Simulation summary

At the rev-vdW-DF2 level, HCOO adsorbed on Ir(111) precovered with 1.9 hfac per nm² (1.61 nm² cell, hfac: hexafluoroacetylacetonate) (remark: this method missed its lab check on clean surfaces) shows a formation energy E_f with respect to gaseous H₂O, CH₄ and H₂ of 1.09 eV.

At the r²SCAN+rVV10//rev-vdW-DF2 level, CH₂CH₂I on acac-precovered Ru(0001) (2.5 acac/nm²) (1.59 nm² cell, acac: acetylacetonate) (remark: the same calculation in rev-vdW-DF2 missed its lab check on clean surfaces; an adsorbed state may be short-lived) shows a formation energy E_f with respect to gaseous CH₄, HI and H₂ of 1.38 eV.

According to HISS, near-interfacial C-site Si in the SiO₂/4H-SiC(112̄0) system (6.8 Å into the 4H-SiC from interface 1, at a site bonded to 4 Si, Fermi level at the VBM of 4H-SiC, against Si and graphite) (remark: one site in one model; not checked against measurements) has a formation energy of the +2 charge state of 3.97 eV, a formation energy of the +1 charge state of 3.85 eV and a formation energy of the 0 charge state of 4.27 eV.

According to rev-vdW-DF2, cyclo[CCHCHCHCH] adsorbed on Al-terminated NiAl(100) (remark: this method missed its lab check) has a formation energy relative to CH₄(g) and H₂(g) of 4.47 eV.